CNNaO(11-20) surface in R3m, thickness t = 3.5 Å by DFT (LDA) -> E_vac − E_CBM 1.90 eV
2H-gallium antimonide(10-10) surface, thickness t = 7.5 Å by DFT (r2SCAN) -> E_vac − E_CBM 4.00 eV; vs expt.: GaSb (F-43m): electron affinity = 4.06 eV (approximate value)
SnS, sheet by DFT-PBE -> E_vac − E_CBM 3.15 eV
BiSb3Te6 in Cm, 2D slab, 1L by DFT (LDA) -> E_vac − E_CBM 4.51 eV
GaInP2(110) surface in Pmn21, thickness t = 10.7 Å by DFT-PBEsol -> E_vac − E_CBM 3.55 eV
Ga2SSe, 2D slab by hybrid DFT (HSE06) -> E_vac − E_CBM 3.40 eV
BInP2(11-20) surface in R3m, thickness t = 7.3 Å by DFT (r2SCAN) -> E_vac − E_CBM 4.40 eV
AsIn3PSb(010) surface in Imm2, thickness t = 4.4 Å by hybrid DFT (HSE06) -> E_vac − E_CBM 3.46 eV
BN in F-43m, (110) surface, 12.8 Å film by DFT (LDA) -> E_vac − E_CBM 4.60 eV; vs expt.: BN (cubic, F-43m): electron affinity = -0.3 eV
GeSn(11-20) surface in P63mc, d_slab = 6.5 Å, hydrogen termination by DFT-PBEsol -> E_vac − E_CBM 3.25 eV
HfO4Sr2(010) surface in Pbam, thickness t = 5.2 Å by DFT-PBE -> E_vac − E_CBM 1.59 eV
Bi4S3Te3 in Cm, 2D slab, N = 2 layers by PBE+D3(BJ) (remark: doubtful) -> E_vac − E_CBM 4.30 eV